Simulation summary

Crystal  Symmetry  Case  Theory  Result
zinc blende GeSi  -  -1.6% biaxial strain parallel to (110)  PBEsol  ρ 4.034 g/cm³; mean nearest-neighbor separation 2.371 Å; distance from germanium to the closest atom in its first coordination shell 2.371 Å; d_max from Ge to its first coordination shell 2.388 Å; ε_⊥ (normal to the (110) plane) 0.822 %
Bi2Na2S3Te  Cm  uniaxial strain ε = +1.6% along [100]  PBE  d_max from S to its first coordination shell 3.326 Å; mean ε_trans -0.297 %